Computed values

Calculations on C4HF3N2O (P21/c) with r²SCAN+rVV10 yield an electron density of states mass of 11 m_e, an effective density of conduction states at 300 K of 9e+20 per cm³, a distance to the next conduction band of 0.00 eV, a hole mass of 17 m_e, a hole density of states mass of 14 m_e and an effective density of valence states at 300 K of 1.4e+21 per cm³.
With r²SCAN+rVV10, we obtain for orthorhombic C₁₀H₇ClO (Pna2₁) a nearest neighbours (H–O) of 0.99 Å, a nearest neighbours (C–H) of 1.08 Å, a nearest neighbours (C–C) of 1.37 Å, a nearest neighbours (C–O) of 1.37 Å and a nearest neighbours (C–Cl) of 1.74 Å.
With DFT-r2SCAN, we obtain for Sc4Ta2Ge3C3 (C2/c) a band centre from the Fermi level (filled shells, Ge 4p) of -2.91 eV, an electrons per atom (filled shells, C 2p) of 3.4 and a band centre from the Fermi level (filled shells, C 2p) of -3.34 eV.
Calculations on orthorhombic Ca2 La1 Zn4 (Immm) with DFT-r2SCAN (remark: metallic, and in good metals electrons carry most of the heat) yield a bulk over shear modulus of 2.21, a longitudinal sound speed of 3.76 km/s, a transverse sound speed of 2.00 km/s, a mean sound speed of 2.23 km/s, a Debye temperature of 228 K and a minimum lattice thermal conductivity of 0.51 W/(m K).